{"compound": "V2N", "space_group": "#162", "system": "Na dopant on a vanadium site (Na_V), rich limits set by the pure elements or spontaneous vacancies, ignoring other compounds", "method": "RPBE on r2SCAN geometries", "remark": "not checked against measurements", "solution energy (V-rich, Na from bulk Na) [eV]": 3.44, "solution energy (N-rich, Na from bulk Na) [eV]": 2.17}
{"compound": "Si(111)–SiO2 interface model 2", "system": "Si atom (bonded to 3 O at 1.61 to 1.63 Å and 1 Si at 2.34 Å; 4.0 Å from the defect's centre; 0.6 Å into the amorphous SiO2 from the interface) at a Si dangling bond (backed by three O) (charge 0; spin moment 1 μB; 1.2 Å into the amorphous SiO2 from the interface) in a stack", "method": "HSE06 ΔSCF", "remark": "atoms' shifts narrowly missed their lab check; one small model of the interface; the mean of any spin-split line; the frozen core made Si's shifts 12% too large in test molecules", "core-level Si 2p binding-energy shift (relative to the same atom without the defect) [eV]": 0.01}